Computed values

DD-PBE0 on HSE06 geometries predicts that a defect pair of manganese incorporated on the gallium sublattice and magnesium incorporated on the gallium sublattice in GaN (charge 0, spin 3/2, about Cs symmetry, nucleus: Ga with 4 N at 1.93 to 2.01 Å, 3.18 Å from the atom with the most spin) (remark: the isotropic part lacks core polarization) has an isotropic ⁶⁹Ga hyperfine coupling a of 17.1 MHz and an axial ⁶⁹Ga hyperfine coupling b (A∥ = a + 2b) of 0.94 MHz.

DD-PBE0 on HSE06 geometries predicts that silver incorporated on the gallium sublattice in monoclinic Ga$_2$O$_3$ (charge -1, spin 1/2, on the Ga site with 6 O at a mean 2.00 Å, about C1 symmetry, nucleus: Ga with 6 O at 1.95 to 2.10 Å, 3.14 Å from the atom with the most spin) (remark: the isotropic part lacks core polarization) has an isotropic ⁶⁹Ga hyperfine coupling a of -19.7 MHz and an axial ⁶⁹Ga hyperfine coupling b (A∥ = a + 2b) of -0.20 MHz.

PBEsol on HSE06 geometries gives a defect pair of silicon incorporated on the arsenic sublattice and silicon incorporated on the arsenic sublattice in GaAs (charge -1, spin 1/2, about C2v symmetry, nucleus: Ga with 2 Si at 2.43 to 2.44 Å and 2 As at 2.46 Å, 2.43 Å from the atom with the most spin) (remark: probably depends on the cell's size; the isotropic part lacks core polarization) an isotropic ⁶⁹Ga hyperfine coupling a of -35.9 MHz and an axial ⁶⁹Ga hyperfine coupling b (A∥ = a + 2b) of 22.0 MHz.

HSE06 hybrid DFT gives W on In's site next to Zn on Ga's site in InGaZnO4 in P2/m (Ga and Zn ordered in rows, charge +1, spin 1/2, on the In site with 6 O at a mean 2.19 Å, about C1 symmetry, nucleus: Ga with 5 O at 1.84 to 2.12 Å, 3.63 Å from the atom with the most spin) (remark: the isotropic part lacks core polarization) an isotropic ⁶⁹Ga hyperfine coupling a of 31.9 MHz and an axial ⁶⁹Ga hyperfine coupling b (A∥ = a + 2b) of 1.65 MHz.

DD-PBE0 on HSE06 geometries gives Ga on Zr's site next to La on Zr's site in monoclinic ZrO2 in P21/c (charge -1, spin 1/2, about C1 symmetry, nucleus: Ga with 5 O at 1.91 to 2.05 Å, part of the defect, 2.89 Å from the atom with the most spin) (remark: this charge is never the stable one; the isotropic part lacks core polarization) an isotropic ⁶⁹Ga hyperfine coupling a of -38.1 MHz and an axial ⁶⁹Ga hyperfine coupling b (A∥ = a + 2b) of 0.46 MHz.

PBEsol on HSE06 geometries predicts that a defect pair of gallium incorporated on the aluminum sublattice and carbon incorporated on the oxygen sublattice in α-Al$_2$O$_3$ in R$\bar{3}$c (charge +1, spin 1/2, about C1 symmetry, nucleus: Ga with 5 O at 1.89 to 2.11 Å and 1 C at 2.01 Å, part of the defect, 2.01 Å from the atom with the most spin) (remark: this charge is never the stable one; the isotropic part lacks core polarization) has an isotropic ⁶⁹Ga hyperfine coupling a of 154 MHz and an axial ⁶⁹Ga hyperfine coupling b (A∥ = a + 2b) of 16.0 MHz.